Compound; System; Functional; Remark; 0 K emission peak width (FWHM) for capture of a VBM hole by the -1 charge state [eV]
baddeleyite-type HfO₂; interstitial Ru (Ruᵢ), net spin 0 μB at charge 0 and 1 μB at charge -1, in a metastable form at charge 0; hybrid DFT (HSE06); "a lower electronic state was found; one charge is never the lowest (negative U); the host also self-traps holes; such values missed their lab check"; 0.48